DFT results

## B4 MgSe
r2SCAN results
energy relative to the zinc blende structure: -5.17 meV/atom

## AlP [P4_2/mnm, tetragonal]
r2SCAN-L results
energy relative to the zinc blende structure: 72.05 meV/atom